aqueous [Ti(C5H7O2)2(H2O)2]²⁺, octahedral, singlet, ligand bound by 4 carbonyl O; ligand, in any protonation state: acetylacetonate by ωB97M-V/SMD//B3LYP-D4 with no outer waters → lowest Wiberg bond order from Ti to the ligand's carbonyl O 0.58, highest Wiberg bond order from Ti to the ligand's carbonyl O 0.83, Ti–O_w Wiberg bond index (min) 0.37, largest Wiberg index between titanium and any aqua ligand 0.40
wurtzite gallium nitride (P6_3mc), In-for-Ga substitution complexed with a N vacancy, charge +2, spin 1/2, about Cs symmetry, nucleus: Ga with 4 N at 1.92 to 2.01 Å, 5.19 Å from the atom with the most spin by r2SCAN on HSE06 geometries → ⁶⁹Ga quadrupole coupling constant 19.4 MHz, net unpaired spin inside the atomic Voronoi polyhedron 0.004 electrons
α-beryllium oxide, Bi-for-Be substitution by r2SCAN with HSE06 band edges (remark: not converged with the cell's size; spin-orbit coupling matters here, and is left out; an unsure finite-size correction; a charge may not be stable; the host's gap may be too narrow) → (−3/−4) CTL above the VBM 9.25 eV, (−3/−4) CTL below the CBM 0.31 eV
GaAs (F-43m) with Sn on 6.25% of the As sites (1.4×10²¹ cm⁻³), periodic array of neutral dopants, at the undoped r2SCAN lattice, no spin-orbit coupling by DFT-r2SCAN (remark: not checked against measurements; the mass is rough, as the band is strongly mixed) → doped-to-undoped band velocity ratio at the Fermi surface, corrected for supercell band folding 1.02
dissociation of HCO* into CH* and O* on the Si-terminated Mo3Si(110) surface precovered with 17.7 Si atoms/nm², slab area 1.35 × 10⁻¹⁴ cm² per cell by harmonic transition-state theory on RPBE//rev-vdW-DF2 (remark: the surface itself rearranges; the search may have missed a lower arrangement of the layer) → log10 k_f(200 °C) in s⁻¹ 7.1, log10 k_f(300 °C) in s⁻¹ 8.2, log10 k_f(400 °C) in s⁻¹ 8.9
2H-MoS2 (P63/mmc) with Cl on 6.25% of the S sites (2.3×10²¹ cm⁻³), bulk layered crystal, periodic array of neutral dopants, at the undoped r2SCAN+rVV10 lattice, site symmetry 3m, no spin-orbit coupling by r2SCAN on r2SCAN+rVV10 geometries (remark: not checked against measurements; another form is close in energy, and other methods may prefer it; its carriers are neither clearly free nor bound) → rms electron–defect scattering matrix element of the dopant multiplied by supercell volume Ω, for q = 1.14 Å⁻¹ at 0.02 eV from the conduction band edge 35 eV Å³
reaction Al(hfac)I2* → AlI2* + hfac* on Al/Cu-terminated θ-CuAl2(101), hfac: hexafluoroacetylacetonate by optB88-vdW//rev-vdW-DF2 (remark: the same calculation in rev-vdW-DF2 missed its lab check; DFT didn't follow the whole path) → activation barrier relative to the adsorbed reactant 0.64 eV, energy of the activated complex relative to the reactant in the gas phase -1.42 eV
clean Si(001) 2×1 surface, four-dimer cell, neutral In atom on Si's site, slab model with a 1.18 nm² lateral cell by rev-vdW-DF2//r2SCAN+rVV10 (remark: r2SCAN+rVV10 missed its lab check; may include the trapping of the dopant's carrier) → E_seg, 9th → 1st (outermost) layer (negative if favorable) -1.43 eV, ΔE(9→2), negative when favorable -0.77 eV, energy of the atom in the third layer between the dimer rows relative to the ninth layer -0.51 eV, E(layer 3, under a dimer row) − E(layer 9) -0.71 eV, ΔE(9→4) between dimer rows, negative when favorable -0.30 eV, E(layer 4, under a dimer row) − E(layer 9) -0.05 eV
Si(111) covered with hydrogen except at the reacting site, band of the antisymmetric Si-H stretch of SiH3 bonded to Si (one mode per cell) at the reacting site after the step Si2H6(g) → Si2H5* + H* (at two neighbouring top atoms (bare Si and bare Si)), computational cell 1.2 nm² in area by r2SCAN+rVV10 (remark: the product may have lower forms) → harm. freq. 2224 cm^-1, anharmonic frequency (Morse estimate) 2147 cm^-1, harmonic frequency with H replaced by D 1607 cm^-1
Ti–N bond cleavage in Ti(OH)3-NHTi(OH)3 (a cluster model of an oxidized titanium nitride surface) by HBr in aqueous solution, route starting with metal binding of the new group, in 1 M pre-associated etchant with 3 extra explicit solvent waters by ωB97M-V/C-PCM//B3LYP-D4 (remark: this method missed its lab check; the change with temperature is unreliable; rough, as its top isn't a saddle; the metal has fewer neighbors than in many solids, so may react far more easily than its film; the metal may hold too few waters; ωB97M-V's barriers on metals are below measured ones; forms with a further bridge, which can be much lower, were left out) → log10(k_Eyring/s⁻¹) per bond at 80 °C with 1 mol/L pre-associated etchant 8.3
Ir(CH2CHCH2)3* → Ir(CH2CHCH2)2(CH2CHCH)* + H* on Ir(111) already carrying 5.0 × 10¹⁴ O adatoms/cm², slab area 1.61 × 10⁻¹⁴ cm² per cell by RPBE//rev-vdW-DF2 (remark: the barrier may be far too high, as the top wasn't joined to the reactant; the barrier may be too low, as DFT didn't follow the whole path; no saddle, as the path falls straight to the products; the reactant is unbound in this method, so this means little) → barrier along the proposed path, relative to the adsorbed reactant 1.12 eV
insertion PtCl2(CO)2(g) + GeH2(g) → Pt(GeH2Cl)Cl(CO)2(g) by collision theory for hard spheres 5 Å across (remark: not checked against measurements; no saddle was found, and the real rate may be far lower; may be far slower at low pressure) → upper bound on log10 k_HPL at 100 °C (k in cm³/molecule/s) -9.5, upper bound on log10 k_HPL at 200 °C (k in cm³/molecule/s) -9.5, upper bound on log10 k_HPL at 300 °C (k in cm³/molecule/s) -9.5, upper bound on log10 k_HPL at 400 °C (k in cm³/molecule/s) -9.4
tantalum disilicide (P6_222), interstitial P (P_i) diffusion, the diffusing phosphorus pushes a host silicon atom off its site and takes its place along the way by RPBE on rescaled r2SCAN geometries (remark: not checked against measurements) → migration energy for three-dimensional diffusion excluding zero-point energy 0.73 eV, 3D diffusion barrier with r2SCAN zero-point correction 0.71 eV
anatase (titanium dioxide), Cr-for-Ti substitution, charge +2, spin 1, about Cs symmetry, nucleus: O with 1 Cr at 1.62 Å and 2 Ti at 2.18 to 2.30 Å, 1.62 Å from the atom with the most spin by DFT-HSE06 (remark: a lower, rearranged state exists; the ground state is unsure) → p contribution to the site's PAW-sphere spin magnetisation -0.138 electrons
amorphous InGaZnO4, reaction Zn-O + NH3 → Zn-NH2 + H-O of one molecule with one Zn-O bond, at one 1.97 Å bond picked as typical, with the attacked Zn bonded to 5 O, and the leaving O to 1 Zn and 3 In at angles of 92°, 115° and 139° to the bond by PBE0-D3(BJ) on r2SCAN+rVV10 geometries (remark: the same calculation in r2SCAN+rVV10 missed its lab check on reaction energies; a learned potential made the glass; other bonds change too; the search is unsure in glasses with a metal; the attacked bond doesn't fully break) → product-state energy with the free molecule plus empty glass as the zero of energy (negative = more stable) 1.46 eV
gas-phase dissociation WOCl4(thf)⁻ → WOCl3(thf)⁻ + Cl, thf: tetrahydrofuran by ωB97M-V//ωB97X-D3(BJ) (remark: not checked against measurements; far from the other functionals; a ground state's spin is unsure) → 0 K dissociation energy 4.18 eV
dissociation of adsorbed Al(CH3CH(CH2)CH3)2(EtCp) into Al(CH3CH(CH2)CH3)(EtCp) and CH3CH(CH2)CH3, both adsorbed, on Al-terminated RuAl(100) by harmonic transition-state theory on rev-vdW-DF2 (remark: this method missed its lab check on barriers; an adsorbate's ring lies on the surface, and has nearly left its metal) → log10 k_f(200 °C) in s⁻¹ 6.7, log10 k_f(300 °C) in s⁻¹ 7.5, log10 k_f(400 °C) in s⁻¹ 8.1
gaseous BMe2Br, name: bromodimethylborane by binary-encounter-Bethe (BEB) theory on G0W0 levels//ωB97X-D3(BJ) (remark: not checked against measurements) → electron energy at the peak of the ionisation cross section 67 eV
amorphous indium-gallium oxide (2:1 In:Ga), O atom (bonded to 3 In and 1 Ga; 2.82 Å from the defect) at an O vacancy holding two H (charge +2; as one H on metal and a hydroxyl; the missing O was bonded to 1 In and 2 Ga; nearest metals Ga at 1.8 Å, Ga at 2.0 Å, In at 2.6 Å, In at 3.3 Å and In at 3.3 Å) by DFT-r2SCAN (remark: not checked against measurements; a learned potential made the glass; includes a lasting rearrangement of the glass; without the cell's charged background, about 0.2 eV higher per unit of positive charge; with the core hole its sign may differ) → initial-state oxygen 1s core-electron binding energy minus its mean value in the film without defects 0.05 eV, O 1s binding energy shift without final-state effects, relative to the same atom in the absence of the defect 0.03 eV
amorphous indium-gallium oxide (1:5 In:Ga), O atom (bonded to 3 Ga; 3.67 Å from the defect) at interstitial H (charge +1; as a hydroxyl; nearest metals Ga at 2.4 Å, In at 2.6 Å, Ga at 2.7 Å, Ga at 2.9 Å and Ga at 3.0 Å) by LAK on r2SCAN geometries (remark: such values missed their lab check; a learned potential made the glass) → oxygen-17 quadrupolar coupling C_Q 4.08 MHz
non-crystalline SiC hydrogenated to 42 at.% H (cell formula Si40C44H60), reaction Si-H + CH3OH → Si-OCH3 + H2 of one molecule with one Si-H bond, 3-bond average, typical sites by PBE0-D3(BJ) on r2SCAN+rVV10 geometries (remark: barely checked against measurements; the glass is a bond-switching model; probably about 0.2 eV too low, to judge by coupled cluster on molecules) → barrier height ΔE‡ relative to the infinitely separated molecule and glass 2.50 eV, reaction barrier measured from the molecule's most stable state beside the bond 2.31 eV
one chlorine atom introduced into the amorphous Al60Ti40 structure, in one cell, at the highest saddle of the easiest endless path, with nearby atoms Ti 2.29, Ti 2.30, Ti 2.32, Al 2.39, Al 2.40 Å away, without zero-point energy by PBEsol on rescaled r2SCAN geometries (remark: not checked against measurements; the glass itself settled at a site, which makes this unsure; a most stable site has a host atom moved to another place, and a lower one may have been missed; the chain of hops may not join up in DFT; for H in metallic glasses such barriers are mostly above the measured ones; a learned potential made the glass) → diffusion activation energy E_D 2.28 eV
amorphous Si3N4 surface terminated with 4.3 NH2 and 4.3 NH per nm², etch step (*N)2(*NH)Si(OH) + H2O(g) + H2O(g) → (*N)(*NH)Si(OH)2 + *NH + H2O(g) (H2O breaking the Si-N back bond (to *N), with a second H2O as the proton's relay), attack on the 1.86 Å bond of the Si with pre-reaction bonds to O (1.64 Å) and N (1.71, 1.79, 1.86 Å), in a cell of 1.16 nm² by RPBE//r2SCAN+rVV10 (remark: not checked against measurements; its edge-sharing tetrahedra may be unusually reactive; one patch of a glass that a learned potential made; one site of one small amorphous model; the surface is metastable, as it has a lower form) → reaction energy ΔE_r (free reactants → free products) -1.25 eV
step HCOOH* → HCOO* + H* on hfac-precovered Ru(0001) (1.3 hfac/nm²), 1.59 nm² cell, hfac: hexafluoroacetylacetonate by harmonic transition-state theory on rev-vdW-DF2 (remark: this method missed its lab check on clean surfaces' barriers; any barrier to entering the layer is left out) → log10 of the probability of reaction per impinging gas molecule at 300 °C, provided the layer does not block it 0.0
the product complex of the gas-phase protolysis PtF6 + (CH3)3CNH2 → Pt((CH3)3CNH)F5 + HF, triplet by ωB97X-D3(BJ) → entropy change from the isolated reactants at 298 K and 1 bar -134.1 J/(mol K), net charge of the first reactant fragment from Hirshfeld population analysis -0.48 e, total spin population on the atoms of the first reactant 1.06
HfSiO4 (I41/amd), F on O's site next to P on Si's site, charge +1, spin 1/2, about Cs symmetry, nucleus: O with 1 Si at 1.64 Å and 2 Hf at 2.13 to 2.28 Å, 2.78 Å from the atom with the most spin, mean of 2 alike by PBEsol on HSE06 geometries (remark: this charge is never the stable one) → ¹⁷O hyperfine coupling (A_xx + A_yy + A_zz)/3 -20.1 MHz, ¹⁷O anisotropic hfi parameter (A∥ − a)/2 -8.32 MHz, e²qQ/h for ¹⁷O -2.41 MHz, net unpaired spin inside the atomic Voronoi polyhedron 0.058 electrons
amorphous In-Zn oxide (In:Zn = 1:5), Zn atom (bonded to 4 O; 2.78 Å from the defect) at interstitial H (charge -1; as H on metal; nearest metals Zn at 1.7 Å, In at 1.9 Å, Zn at 2.7 Å, Zn at 2.8 Å and Zn at 3.0 Å) by HSE06 on r2SCAN geometries (remark: such values missed their lab check; a learned potential made the glass; usually not the lowest form at this charge; includes a lasting rearrangement of the glass) → zinc-67 quadrupolar coupling C_Q -19.9 MHz
SnO2 (P42/mnm) with I on 2.08% of the O sites (1.1×10²¹ cm⁻³), periodic array of neutral dopants, at the undoped r2SCAN lattice, site symmetry m, no spin-orbit coupling by LAK on r2SCAN geometries (remark: the same calculation in HSE06 missed its lab check; another form is close in energy, and other methods may prefer it) → computed bandgap shift of the undoped host with the same number of added electrons and a uniform compensating background -0.002 eV, optical bandgap increase of the undoped host with as many excess electrons in a homogeneous neutralizing background 1.446 eV, m*_opt (undoped host + jellium, same electron concentration) 0.407 m_e, unscreened plasma frequency of the undoped host with the same number of electrons in a jellium background 1.97 eV
TiSi2 (Cmcm), free-standing 4.28 nm thick (010) film, 31 atomic layers, both faces Si-terminated and cut 1.99 Å above the next Ti layer by DFT-r2SCAN → separation of atomic planes 1 and 2 from the top after relaxation 2.106 Å, separation of atomic planes 2 and 3 from the top after relaxation 0.451 Å, separation of atomic planes 3 and 4 from the top after relaxation 1.639 Å
fluorine-terminated m-HfO2(001) with a bridging F density of 7.6 nm⁻², F atom (bonded to Mo; F-Mo 1.83 Å) of intact adsorbed MoF6, surface coverage 0.95 nm⁻² by HSE06 ΔSCF on r2SCAN+rVV10 geometries (remark: not checked against measurements; one of several forms of this termination; the surface is metastable, as it has a lower form; partly dissociated, with a bond stretched by over 18%; at best metastable, as a reacted form is lower; less sure, as electrons probably drifted into a level that the hole pulls down) → E_B(F 1s) − E_B(F 1s, F bonded to Mo in MoF6 gas) -2.04 eV
SrF2(s) (Fm-3m), etch reaction SrF2(s) + HCOOH(g) → SrF(HCOO)(g) + HF(g) by RPBE//r2SCAN+rVV10 (remark: only r2SCAN+rVV10 has a lab check's verdict) → overall ΔE per removed atom 3.01 eV
corundum (alumina), Ge-for-Al substitution complexed with an O vacancy, spin-polarized, total moment 1 μB at charge state +2 and 0 μB at charge state +1 by DFT-r2SCAN (remark: one charge is never the lowest (negative U); such values missed their lab check) → Franck–Condon relaxation energy in charge state +2 after a vertical transition from charge state +1 1.72 eV, Huang–Rhys factor on the q = +2 potential energy surface, starting from the q = +1 structure 43, effective mode energy in charge state +2, one-dimensional +2/+1 configuration coordinate 34 meV, Franck–Condon relaxation energy in charge state +1 after a vertical transition from charge state +2 1.74 eV, Huang–Rhys factor on the q = +1 potential energy surface, starting from the q = +2 structure 51, effective mode energy in charge state +1, one-dimensional +2/+1 configuration coordinate 28 meV